Calculations on an isolated sheet of PtS2 in R-3m, rhombohedral (1 monolayer) with rev-vdW-DF2 yield a theoretical smallest direct gap of 1.889 eV.